| formula | symmetry | functional | result |
|---|---|---|---|
| monoclinic ErNaO2 | C2/c | r²SCAN | optical permittivity ε_opt 3.42; ionic contribution to the dielectric constant 11.1; real part of the refractive index 1.85; double refraction 0.093; sub-bandgap reflectance 0.089; αe 5.60 Å³ per formula unit |
| orthorhombic In2O5Sn | Cmcm | HSE | optical permittivity ε_opt 3.67; real part of the refractive index 1.91; double refraction 0.051; sub-bandgap reflectance 0.098; αe 12.7 Å³ per formula unit |
| orthorhombic Au2Se4SnSr | I222 | HSE | optical permittivity ε_opt 7.03; real part of the refractive index 2.65; double refraction 0.449; sub-bandgap reflectance 0.205; αe 35.3 Å³ per formula unit |
| trigonal F6K2Pd | P-3m1 | HSE | optical permittivity ε_opt 2.38; real part of the refractive index 1.54; double refraction 0.047; sub-bandgap reflectance 0.046; αe 9.81 Å³ per formula unit |